Computed values

gaseous V(C9H18N)4 (C9H18N has SMILES CC(C)(C)C(=[N-])C(C)(C)C), from the crystal with space group Pnna, 4 formula units per primitive cell; rev-vdW-DF2; dipole moment 0.00 D; mean V-N bond length 1.820 Å
gaseous Lu(diglyme)(hfac)3, from the crystal with space group Pna21, 4 formula units per primitive cell, hypothetical packing copied from the Tb analogue; rev-vdW-DF2; dipole moment 8.02 D; mean Lu-O bond length 2.360 Å